Simulation summary

According to PBE0-D3(BJ)//ωB97X-D3(BJ), the gas-phase ion-pair formation e⁻ + SiHMe(OEt) → SiH(OEt)⁺ + CH3⁻ + e⁻ (remark: not checked against measurements) has a thermochemical reaction threshold ΔE(0 K) of 10.61 eV.
According to PBE0-D3(BJ)//ωB97X-D3(BJ), dissociative ionization of gaseous CI2 into CI + I⁺ + 2 e⁻ by electron impact has a thermochemical reaction threshold ΔE(0 K) of 12.52 eV.
According to CCSD(T)//ωB97X-D3(BJ), dissociative ionization of gaseous GeH3(OH) into GeH2(OH) + H⁺ + 2 e⁻ by electron impact (remark: not checked against measurements) has a thermochemical reaction threshold ΔE(0 K) of 17.16 eV.
According to ωB97M-V//ωB97X-D3(BJ), the gas-phase dissociative electron attachment e⁻ + SiH(OEt) → Si(OEt) + H⁻ (remark: not checked against measurements) has a thermochemical reaction threshold ΔE(0 K) of 2.46 eV.
At the PBE0-D3(BJ)//ωB97X-D3(BJ) level, the gas-phase dissociative ionization e⁻ + Ru(EtCp)Et(CO) → RuEt(CO)⁺ (rearranged) + EtCp + 2 e⁻ (remark: not checked against measurements; a ground state's spin is unsure) shows a thermochemical reaction threshold ΔE(0 K) of 11.04 eV.
According to B2GP-PLYP-D3(BJ)//ωB97X-D3(BJ), the gas-phase dissociative electron attachment e⁻ + GeHMe → GeH + CH3⁻ (remark: not checked against measurements) has a thermochemical reaction threshold ΔE(0 K) of 2.69 eV.
At the ωB97M-V//ωB97X-D3(BJ) level, dissociative electron attachment to gas-phase SnH3(OH) yielding H⁻ and SnH2(OH) (remark: not checked against measurements) shows a thermochemical reaction threshold ΔE(0 K) of 2.37 eV.
At the CCSD(T)//ωB97X-D3(BJ) level, dissociative electron attachment to gas-phase HfOI yielding O⁻ and HfI (remark: not checked against measurements) shows a thermochemical reaction threshold ΔE(0 K) of 6.21 eV.